crystal	space group	system	method	result
AcTe2Se	#63	non-spin-polarized	r²SCAN+rVV10	cell volume per atom 31.6 Å3/atom
LiHB2O4	P1	-	r2SCAN	calculated bandgap energy 6.30 eV